Calculated properties

A Zn atom (neighbours O at 1.91, 1.94, 2.05 and 2.32 Å; nearest metal Ga at 3.00 Å; 2.55 Å from the defect) at an O vacancy (charge +2; the missing O was bonded to 1 In, 1 Ga and 1 Zn; nearest metals Zn at 2.5 Å, In at 2.8 Å, Ga at 2.9 Å, Ga at 3.2 Å and Zn at 3.3 Å) in amorphous InGaZnO_x (In/Ga/Zn molar ratio 1/2/1) was studied in HSE06 ΔSCF on r²SCAN geometries (remark: not checked against measurements; a learned potential made the glass; without the cell's charged background, about 0.2 eV higher per unit of positive charge), where its Zn 2p XPS binding energy shift vs. the mean over Zn atoms in the defect-free film equals 0.59 eV.
Within LAK ΔSCF on r²SCAN geometries, a Zn atom (neighbours O at 1.95, 1.96, 2.02 and 2.05 Å; nearest metal Zn at 3.10 Å) in amorphous oxide of In and Zn in the atomic ratio 5:1 (pristine structure from quench run 7) (remark: not checked against measurements; a learned potential made the glass) is found to have a Zn 2p XPS binding energy shift vs. the mean over Zn atoms in the defect-free film of 0.02 eV.
A Zn atom (neighbours O at 1.92, 1.97 and 2.27 Å; H at 1.59 Å; nearest metal Zn at 2.56 Å; 1.59 Å from the defect) at interstitial H (charge -1; as H on metal; nearest metals Zn at 1.6 Å, Zn at 1.7 Å, In at 3.0 Å, Zn at 3.0 Å and In at 3.1 Å) in amorphous oxide of In and Zn in the atomic ratio 1:3 was studied in HSE06 ΔSCF on r²SCAN geometries (remark: not checked against measurements; a learned potential made the glass; the structure isn't a minimum in HSE06; usually not the lowest form at this charge; without the cell's charged background, about 0.2 eV higher per unit of positive charge), where its Zn 2p XPS binding energy shift vs. the mean over Zn atoms in the defect-free film equals 0.30 eV.
A Zn atom (bonded to 4 O at 1.95 to 2.17 Å; 4.5 Å from the defect's centre; 0.9 Å into the amorphous InGaZnO4 from the interface) at an O vacancy with 2 N in place of 2 O beside it (charge +5; spin moment 1 μB; 4.0 Å into the amorphous InGaZnO4 from the interface) in a stack of model 2 of the amorphous SiO2/amorphous InGaZnO4 heterostructure was studied in r²SCAN ΔSCF on HSE06 geometries (remark: atoms' shifts narrowly missed their lab check; one small model of the interface; the mean of any spin-split line; includes a wider rearrangement of the stack; an unsure alignment; atoms move off their sites; the defect has rebonded away from its first site), where its Zn 2p core-level shift (CLS) referenced to the same atom in the defect-free cell equals 1.33 eV.